Computed values

PBEsol on HSE06 geometries gives the point defect Zr_i in monoclinic ZrO2 (charge +1, spin 1/2, about C1 symmetry, nucleus: Zr with 7 O at 2.06 to 2.33 Å and 1 Zr at 2.57 Å, 2.57 Å from the atom with the most spin) (remark: hardly checked against measurements for such a metal; much of the isotropic part may be the PAW potential's error; the isotropic part is numerically unsure by about 3 MHz; the orbital term is left out, and may be large; the isotropic part lacks core polarization) an a_iso(⁹¹Zr) of 7.75 MHz.